DFT results

cubic CoSi2 (space group Fm-3m), cleavage fracture on a (111) plane decorated with S_Si substitutional defects, fluorite-type structure, 2.05 S per nm² (1 per 4 primitive surface cells), charge-neutral cell, cleaved between atomic planes 1.53 Å apart, Si-terminated on both sides, S on the relaxed surface after cleavage / r2SCAN / partial charge on sulfur from Bader analysis: -0.60 e / closest S-Co contact: 2.222 angstrom / signed perpendicular distance Δz of S above the outermost atom of the host: 0.14 angstrom
hydroxylated (0001) surface of hexagonal La2O3 with 10.0 OH groups per nm², S atom (in SH; bonded to H, and to La of the surface; accepting 5 H bonds from O) of reacted H2S (split into SH (on La) and H (on O)), coverage 0.83 × 10¹⁴ cm⁻² / r2SCAN on r2SCAN+rVV10 geometries (remark: one of several forms of this termination; the surface is metastable, as it has a lower form; other products may be lower; a little less sure, as it converged slowly) / QTAIM charge of S in the presence of the core hole, including the hole's charge: -0.32 e / adsorbate Bader electron gain in the core-hole state (overstates charge transfer): 0.23
molybdenite (MoS2) (space group P63/mmc), (C_S–W_Mo) defect complex, 2H phase, at the experimental lattice parameters, q = 0 / r2SCAN / Bader effective charge of an individual S atom at a distance of 2.3 Å from the defect center: -0.58 e / average Bader charge of 2 Mo atoms 2.4 Å from the defect center: 1.32 e / average Bader charge of 2 S atoms 2.6 Å from the defect center: -0.65 e / average Bader charge of 2 S atoms 3.1 Å from the defect center: -0.66 e / average Bader charge of 2 Mo atoms 3.3 Å from the defect center: 1.26 e / Bader effective charge of an individual S atom at a distance of 3.4 Å from the defect center: -0.63 e
cubic Cu (space group Fm-3m), cleavage fracture on a (111) plane decorated with S_Cu substitutional defects, S coverage 6.03 atoms nm⁻² or 1 per 3 primitive 1×1 cells of the plane, no net cell charge, cut through a 2.06 Å interlayer gap, S embedded in the bulk before separation / r2SCAN / partial charge on sulfur from Bader analysis: -0.70 e / closest S-Cu contact: 2.527 angstrom / out-of-plane expansion at the sheet: 0.13 angstrom